Computed values

compound & space group & theory & result \\
\hline
BiGaPt5 & #123 & DFT (r2SCAN) & unit-cell parameter a 3.969 Å; unit-cell edge length c 7.758 Å \\
Ga3Ni2Co & #123 & DFT (r2SCAN) & unit-cell parameter a 2.815 Å; unit-cell edge length c 8.925 Å; mass per unit volume 9.051 g/cm³; average nearest-neighbor distance 2.480 Å; minimum nearest-neighbour distance 2.473 Å \\